- IrF4 in Fdd2: DFT-r2SCAN net spin moment 0.20 Bohr magnetons per atom
- Nb3Fe8Zn in P3m1: SCAN+rVV10 (remark: not the ground state) net spin moment 1.08 Bohr magnetons per atom
- tetragonal Mn4FePtNi4 in #99, biaxially strained by -0.8% in the (001) plane: DFT-PBEsol net spin moment 1.98 Bohr magnetons per atom
- Ru2Co2Ni3 in Cmmm, on the lattice of Fe2Co2Ni3: DFT-HSE06 net spin moment 1.30 Bohr magnetons per atom
- RuNi5Cu2 in P-6m2, at 2.5 GPa: SOGGA net spin moment 0.36 Bohr magnetons per atom
- cubic VCd3 in #221: DFT (LDA) net spin moment 0.38 Bohr magnetons per atom
- hexagonal UNi6Ge6 in #191: PBEsol+SOC net spin moment 0.17 Bohr magnetons per atom
- rhombohedral Pd2PtNi3 in #166: DFT-r2SCAN net spin moment 0.59 Bohr magnetons per atom
- Mn5Co6Ge in Immm, +2% uniaxial strain along [001], other dimensions held: DFT-PBEsol net spin moment 1.75 Bohr magnetons per atom
- monoclinic AlVNb2O8 in #8, spins antiparallel between neighbouring (001) planes: DFT-HSE06 net spin moment 0.00 Bohr magnetons per atom
- tetragonal LaCrCl2F4 in #139, biaxially strained by +1% in the (001) plane: DFT-HSE06 net spin moment 0.38 Bohr magnetons per atom
- monoclinic Zr2VS4Te2 in #8: DFT (LDA) net spin moment 0.13 Bohr magnetons per atom